Fe3Al5 [P4/mmm]
functional: PET-OMat-S (machine-learned potential)
bulk modulus: 149 GPa

ordered BeHg0.5Zn0.5S2 [#8]
functional: MACE-MPA-0 (machine-learned potential)
bulk modulus: 71 GPa

Zr4Zn2ON [#38]
functional: MACE-MPA-0 (machine-learned potential)
bulk modulus: 152 GPa

Ag4Sn [#87]
functional: PET-MAD-S 1.6 (machine-learned potential)
bulk modulus: 76 GPa

Zn6Sb3AsO12 [Pc]
functional: r²SCAN
bulk modulus: 29 GPa

CrTiHfN3 [P3m1]
functional: GGA-PBEsol
remark: not the ground state
bulk modulus: 278 GPa

Al5InP2As3Sb [#25]
functional: PET-OMAD-S (machine-learned potential)
bulk modulus: 66 GPa

Ta2NbCoWMo4 [#8]
functional: MACE-MPA-0 (machine-learned potential)
bulk modulus: 261 GPa

LiBaBiI6 [P312]
functional: GGA-PBEsol
bulk modulus: 18 GPa

MgTa2Se4 [#58]
functional: PET-MAD-S 1.6+D3(BJ) (machine-learned potential)
bulk modulus: 80 GPa

Hf4C3N [#123]
functional: PET-MAD-S 1.6 (machine-learned potential)
bulk modulus: 222 GPa

NaHSe [#40]
functional: PET-OMAD-S (machine-learned potential)
bulk modulus: 12 GPa